* ScPd$_3$(100) (Pm-3m)/Bi$_2$TeO$_6$(010) (Cmce): r²SCAN+rVV10 (remark: this method failed a lab check: work of separation) work of separation 3.11 J/m²
* Pt(100) (Fm-3m)/KCl(100) (Fm-3m): r²SCAN+rVV10 (remark: this method failed a lab check: work of separation) work of separation 0.578 J/m²
* ZnS(100) (F-43m)/NaH(100) (Fm-3m): r²SCAN+rVV10 work of separation 0.713 J/m², shortest distance across 1.65 Å, interface dipole 1.85 eV
* TlF$_3$(010) (Pnma)/NdBO$_3$(011) (Pnma): r²SCAN+rVV10 work of separation 0.866 J/m², shortest distance across 2.48 Å, interface dipole 2.67 eV
* Sn(100) bonded to YF$_3$(111): r²SCAN+rVV10 (remark: this method failed a lab check: a work of adhesion's change between two substrates) work of separation 0.320 J/m², work of adhesion (at most twice the metal's surface energy) 0.319 J/m², contact angle 118 degrees
* AlN(0001)A (P6$_3$mc)/ZnO(0001)B (P6$_3$mc), lattice match 4: r²SCAN+rVV10 work of separation 5.01 J/m², shortest distance across 1.82 Å
* RbErO$_2$(10-14) (R-3m)/CsPbBr$_3$(010) (Pnma): r²SCAN+rVV10 work of separation 0.644 J/m², shortest distance across 2.23 Å, interface dipole -1.85 eV
* VP(10-10) (P6$_3$/mmc)/MoP(10-10) (P-6m2): r²SCAN+rVV10 work of separation 2.78 J/m², shortest distance across 2.44 Å, contact potential -0.542 eV
* P4/nmm Ta2Se(001) on F-43m ZnTe(110): r²SCAN+rVV10 (remark: this method failed a lab check: work of separation) work of separation 0.265 J/m²
* TiAl$_3$(001) (I4/mmm)/Ag(111) (Fm-3m), lattice match 3: r²SCAN+rVV10 work of separation 2.60 J/m², shortest distance across 2.55 Å, contact potential -0.119 eV
* SrBiO$_3$(010) (P2$_1$/c)/BAs(110) (F-43m): r²SCAN+rVV10 work of separation 2.21 J/m², shortest distance across 1.33 Å, interface dipole -0.568 eV
* Ti(0001) (P6$_3$/mmc)/CuBSe$_2$(101) (I-42d), lattice match 3: r²SCAN+rVV10 (remark: this method failed a lab check: work of separation) work of separation 2.85 J/m²
* ZnSnP$_2$(100) (I-42d)/BaHfN$_2$(001) (P4/nmm): r²SCAN+rVV10 work of separation 1.18 J/m², shortest distance across 1.69 Å, interface dipole 3.43 eV
* MoP(10-10) (P-6m2)/Fe$_2$B(001) (I4/mcm): r²SCAN+rVV10 work of separation 4.46 J/m², shortest distance across 2.23 Å, contact potential 0.646 eV
* Bi$_2$Se$_3$(0001) (R-3m)/ZrO$_2$(111) (Fm-3m): r²SCAN+rVV10 work of separation 0.291 J/m², shortest distance across 3.11 Å, interface dipole -0.0944 eV
* Zr$_2$InN(10-10) (P6$_3$/mmc)/TiN(100) (Fm-3m): r²SCAN+rVV10 work of separation 1.10 J/m², shortest distance across 2.25 Å, contact potential 0.978 eV